DFT results

| Formula | System | Functional | Result |
|---|---|---|---|
| the gas-phase ligand exchange NbHF4 + SiH4 → NbH2F3 + SiH3F | - | ωB97X-D3(BJ) | activation entropy at 298 K and 1 bar relative to the separated reactants on the singlet surface -141.6 J/(mol K); ZPE contribution to ΔH‡ relative to the separated reactants on the singlet surface 7.4 kJ/mol |
| gas-phase reaction of copper acetylacetonate, Cu(acac)2, with NH2 to form Cu(CH3C(O)CHC(CH2)O)(acac) and NH3 | acac: acetylacetonate | ωB97X-D3(BJ) | entropy change from separated reactants to the triplet-path TS at 298 K and 1 bar -135.6 J/(mol K); ΔE_ZPE (triplet TS minus separated reactants) -0.9 kJ/mol |
| addition MoO2Cl2(g) + HCOOH(g) → MoO(HCOO)(OH)Cl2(g) | - | ωB97X-D3(BJ) | activation entropy at 298 K and 1 bar relative to the separated reactants on the singlet surface -181.8 J/(mol K); ZPE contribution to ΔH‡ relative to the separated reactants on the singlet surface 1.9 kJ/mol |
| formation of GeCl and SiCl4 from GeCl2 and SiCl3 via gas-phase abstraction | - | ωB97X-D3(BJ) | ΔS‡(298 K, 1 bar) relative to separated reactants on the doublet surface -175.5 J/(mol K); ZPE correction to the doublet barrier height measured from the isolated reactants 3.2 kJ/mol |